DFT results

Task: estimate the LDA result for neutral antisite Mo on the Zr sublattice (Mo$_\text{Zr}$) (site 1 of 2) in MoZr$_3$C$_4$ [R-3m, no. 166] (32 atoms/cell).
Answer: mean density of states in a window of roughly ±0.4 eV centred on E$_F$ 0.285 states/eV per atom

Task: estimate the PBEsol result for Mo$_3$TiC$_2$N$_2$ [P-3m1, no. 164].
Answer: mean density of states in a window of roughly ±0.4 eV centred on E$_F$ 0.335 states/eV per atom

Task: estimate the r2SCAN result for Sb on the Ta site (Sb$_\text{Ta}$) (site 3 of 3) in MoTaCN [P3m1, no. 156] (doped with 16.7% antimony).
Answer: mean density of states in a window of roughly ±0.4 eV centred on E$_F$ 0.376 states/eV per atom

Task: estimate the PBEsol result for a neutral W vacancy (V$_\text{W}$) in WTaN$_2$ [Pmm2, no. 25] (32 atoms/cell).
Answer: mean density of states in a window of roughly ±0.4 eV centred on E$_F$ 0.233 states/eV per atom

Task: estimate the LAK result for Nb on the W site (Nb$_\text{W}$) in Ni$_3$W$_2$Si [P6$_3$/mmc, no. 194] (doped with 25% niobium).
Answer: mean density of states in a window of roughly ±0.4 eV centred on E$_F$ 0.952 states/eV per atom

Q: What does PBEsol give for a neutral Nb vacancy in Nb6BiSb [Pm-3] (32-atom cell)?
A: The mean density of states in a window of roughly ±0.4 eV centred on E$_F$ is 0.702 states/eV per atom.

Task: estimate the revTPSS result for PdSi [P213].
Answer: mean density of states in a window of roughly ±0.4 eV centred on E$_F$ 0.378 states/eV per atom

Q: What does LDA give for Cl substituting for Te (site 2 of 3) in Hf3SSe2Te3 [P3m1] (16.7% Cl)?
A: The mean density of states in a window of roughly ±0.4 eV centred on E$_F$ is 0.306 states/eV per atom.

Q: What does PBE give for Ag on the Ru site (Ag$_\text{Ru}$) in full-Heusler Ru$_2$AlTi (on 1 of 16 sublattice sites) (remark: doubtful: the average over energy may be far from the value at the Fermi level itself, and can even change the other way)?
A: The mean density of states in a window of roughly ±0.4 eV centred on E$_F$ is 0.554 states/eV per atom.

Q: What does PBEsol give for Ba on the Sr site (Ba$_\text{Sr}$) in α-ThSi2-type SrSi$_2$ (on 1 of 10 sublattice sites)?
A: The mean density of states in a window of roughly ±0.4 eV centred on E$_F$ is 0.296 states/eV per atom.

Task: estimate the LDA result for PdTi$_4$Zr$_3$Si$_8$ [Pm, no. 6].
Answer: mean density of states in a window of roughly ±0.4 eV centred on E$_F$ 0.543 states/eV per atom

Task: estimate the PBEsol result for Co$_2$NiS$_4$ [I4$_1$/amd, no. 141].
Answer: mean density of states in a window of roughly ±0.4 eV centred on E$_F$ 0.519 states/eV per atom

Q: What does r2SCAN give for a neutral Ta vacancy (V$_\text{Ta}$) in ordered Ta$_{0.25}$Nb$_{0.75}$P [Pm, no. 6] (32 atoms/cell)?
A: The mean density of states in a window of roughly ±0.4 eV centred on E$_F$ is 0.544 states/eV per atom.

Task: estimate the PBE result for SrPtAs [P63/mmc].
Answer: mean density of states in a window of roughly ±0.4 eV centred on E$_F$ 0.547 states/eV per atom

Q: What does PBE give for Pd on the Ni site (Pd$_\text{Ni}$) in Zn$_2$CuNi [Pmmm, no. 47] (-2.4% (010) epitaxial strain ({001} in tetragonal indexing), dopant fraction 1/8)?
A: The mean density of states in a window of roughly ±0.4 eV centred on E$_F$ is 0.375 states/eV per atom.

Q: What does PBE+D3(BJ) give for a neutral Se vacancy in TiSn2Se6 [R-3] (36-atom cell)?
A: The mean density of states in a window of roughly ±0.4 eV centred on E$_F$ is 0.379 states/eV per atom.

Task: estimate the PBE result for a neutral Ta vacancy (Vac$_\text{Ta}$) in VTaTi$_2$Si$_4$ [Pmm2, no. 25] (32 atoms/cell).
Answer: mean density of states in a window of roughly ±0.4 eV centred on E$_F$ 0.622 states/eV per atom

Q: What does PBE+D3(BJ) give for WZrTe4 [Pmn21]?
A: The mean density of states in a window of roughly ±0.4 eV centred on E$_F$ is 0.512 states/eV per atom.

Q: What does PBE give for AlB2-type TiB2 [P6/mmm]?
A: The mean density of states in a window of roughly ±0.4 eV centred on E$_F$ is 0.135 states/eV per atom.

Q: What does r2SCAN give for Co$_2$Hf$_3$Si$_3$ [Cmcm, no. 63]?
A: The mean density of states in a window of roughly ±0.4 eV centred on E$_F$ is 0.664 states/eV per atom.

Task: estimate the r2SCAN result for ZrHfN [Pmn2$_1$, no. 31].
Answer: mean density of states in a window of roughly ±0.4 eV centred on E$_F$ 0.412 states/eV per atom

Q: What does PBEsol give for ZrP$_2$ [Pnma, no. 62]?
A: The mean density of states in a window of roughly ±0.4 eV centred on E$_F$ is 0.182 states/eV per atom.

Q: What does optB88-vdW give for P on the N site (P$_\text{N}$) (next to 2 Nb and 4 Ta) in TaNb$_2$CN$_2$ [I4mm, no. 107] (on 1 of 10 sublattice sites)?
A: The mean density of states in a window of roughly ±0.4 eV centred on E$_F$ is 0.395 states/eV per atom.

Q: What does LAK give for Mo on the Ti site (Mo$_\text{Ti}$) in Ti$_2$CN [R-3m, no. 166] (doped with 25% molybdenum)?
A: The mean density of states in a window of roughly ±0.4 eV centred on E$_F$ is 0.332 states/eV per atom.